DFT results

Task: estimate the HSE06@PBE result for AlPO<sub>4</sub> in P-42<sub>1</sub>m, tetragonal.
Answer: calculated bandgap 5.76 eV
Experiment gives AlPO4 (phase not stated) an optical gap of 8.1 eV.

Task: estimate the WC result for a two-dimensional crystal of TaMoSe<sub>4</sub>.
Answer: mean density of states in a window of roughly ±0.2 eV centred on E<sub>F</sub> 0.601 states/eV per atom

Task: estimate the DFT-LDA result for AlB<sub>5</sub>P<sub>6</sub> in P-62m, hexagonal (remark: doubtful).
Answer: mean density of states in a window of roughly ±0.4 eV centred on E<sub>F</sub> 0.064 states/eV per atom

Q: What does EAM (force field) give for Co<sub>3</sub>Ag in Imm2, orthorhombic?
A: The bulk elastic modulus is 151 GPa.

Q: What does LDA+SOC give for Sn<sub>3</sub>GePb<sub>3</sub> in Cm, monoclinic (remark: doubtful: it includes the strain energy of another functional's geometry)?
A: The formation energy is 0.18 eV atom⁻¹.

Task: estimate the DFT (PBEsol) result for In<sub>2</sub>Ga<sub>2</sub>SbBi<sub>3</sub> in Pm, monoclinic (-3.6% (001) biaxial strain).
Answer: energy relative to the unstrained structure 6.392 meV atom⁻¹ and mean biaxial stress (tension positive) -1.192 GPa

Q: What does PW91 give for TmMg in Pm-3m, cubic (remark: doubtful: the average over energy may be far from the value at the Fermi level itself, and can even change the other way)?
A: The mean density of states in a window of roughly ±0.2 eV centred on E<sub>F</sub> is 4.109 states/eV per atom, the average Fermi velocity is 0.947 10⁵ m/s and the spin polarisation near the Fermi level is -79.86 %.

Q: What does DFT (PBE) give for Ti<sub>4</sub>Al<sub>2</sub>CN in P-3m1, trigonal (same cell size and shape as Zr<sub>4</sub>Al<sub>2</sub>CN)?
A: The mean density of states in a window of roughly ±0.2 eV centred on E<sub>F</sub> is 0.481 states/eV per atom.

Task: estimate the PBEsol+D3(BJ) result for CdZnS2 in P-4m2.
Answer: average volume per atom 21.5 Å3/atom

Task: estimate the DFT (PBEsol) result for AuScZn2 in Fm-3m.
Answer: formation energy -0.49 eV atom⁻¹

Q: What does HSE06@PBE give for WS<sub>2</sub> in P6<sub>3</sub>/mmc, hexagonal (+4.5% shear, axes [11-20] and [0001])?
A: The calculated minimum direct band gap is 2.361 eV.
In the lab, unstrained WS2 (P63/mmc) shows a smallest direct gap of 2.0 eV (300 K, A exciton transition energy, exciton binding not added).

Task: estimate the r2SCAN meta-GGA result for HfZrO4 in Pc.
Answer: calculated minimum direct band gap 4.382 eV